Calculated properties

r²SCAN run on iron diindium tetraselenide (I-4), Bi on the Fe site (Bi_Fe), site fraction 1/5 finished: lattice constant a = 5.869 Å, lattice constant c = 11.61 Å, mean distance from the doped site to its 4 nearest neighbours = 2.828 Å, change in volume per atom = 2.916 %
r²SCAN run on Zr5NbC5 (C2/m) finished: volume = 14 Å³ per atom
HSE06 run on (001) TiGa surface (I41/amd), 19.2 Å thick (remark: doubtful: it includes the strain energy of another functional's geometry) finished: surface energy = 1.5 J/m²
HISS run on Sn2Ge9Si (P3m1) finished: calculated gap between filled and empty levels = 0.016 eV
r2SCAN+SOC run on TaNb2AsP2 (Imm2), neutral Ta vacancy (next to 6 P), 48-atom cell, from the pure elements (remark: doubtful: it includes the strain energy of another functional's geometry) finished: formation energy = 4.6 eV
r²SCAN run on Cd3ZnSe4 (Pm), In substituting for Cd (site 1 of 3), 1 in 12 finished: lattice constant a = 7.009 Å, lattice constant b = 4.246 Å, lattice constant c = 7.406 Å, mean distance from the doped site to its 4 nearest neighbours = 2.645 Å, change in volume per atom = 1.216 %
PBEsol+DMFT run on V3B4 (Immm) finished: largest lasting moment of a d shell in the paramagnet = 0.122 μB, largest instantaneous moment of a d shell = 1.763 μB, mass enhancement of the quasiparticles = 1.181
HSE06 run on NiCo2Ge2 (Pmma) finished: density of states within about 0.4 eV of the Fermi level = 0.346 states/eV per atom
r²SCAN run on Sc4ZrNi5 (P4/mmm), (110) surface, 4.4 Å film finished: mean distance to the nearest neighbour = 2.478 Å, distance between the film's outermost nuclei = 2.404 Å, shortest distance between two atoms = 2.475 Å
r2SCAN+D3(BJ) run on InSb4Te7 (P-3m1), neutral B interstitial, 36-atom cell finished: density of states within about 0.4 eV of the Fermi level = 0.224 states/eV per atom
HSE06 run on BaCu2Si (R-3m), neutral Si vacancy defect (Vac_Si), 32 atoms per supercell finished: density of states within about 0.4 eV of the Fermi level = 0.367 states/eV per atom
PBEsol run on VCr5 (Cmmm) (remark: without LO-TO splitting) finished: highest zone-center phonon = 353 cm⁻¹
HISS+SOC run on Li2TlCl3, (010) film, about 8 Å thick (on the ordered crystal's own axes), with Cs for the outermost Tl finished: ionization energy = 6.8 eV
HSE06 run on SrPtTeO6 (P312), (11-20) surface, 5.2 Å film finished: mean distance to the nearest neighbour = 1.892 Å, distance between the film's outermost nuclei = 4.796 Å, shortest distance between two atoms = 1.784 Å
LDA run on (110) HfZrMoIr surface (F-43m), 9.2 Å thick (remark: doubtful: it includes the strain energy of another functional's geometry) finished: surface energy = 2.8 J/m²
r²SCAN run on ordered TaMoSe2.5Te1.5 (P3m1), neutral Se vacancy defect (Vac_Se) (site 2 of 5), 36-atom supercell, elemental reference states (remark: doubtful: it includes the strain energy of another functional's geometry) finished: formation energy = 3.2 eV